Simulation summary

Formula	Space group	Theory	Magnetic moment [Bohr magnetons per atom]
CuCdCl4·4H2O	P-1	r²SCAN+U+rVV10	0.06
WP4O12	C2/c	r²SCAN+U	0.00
Li8PuO6	R-3	r²SCAN+U	0.27
NaMnBr4	C2/c	r²SCAN+U+rVV10	0.00
La2NiSi	R3m	r2SCAN	0.01
SrFe4Al8	I4/mmm	r2SCAN	0.64
Y5Cu2Sn	I4/mcm	r2SCAN	0.00
Hf4Co3Rh	R-3m	r2SCAN	0.47
CsPaTe2	R-3m	r²SCAN+rVV10	0.00
AgMnCrCl6	P-31c	r²SCAN+U	0.89
NiV2Te4	C2/m	r2SCAN	0.00
Cs2Ce2HfS6	C2/m	r²SCAN+rVV10	0.18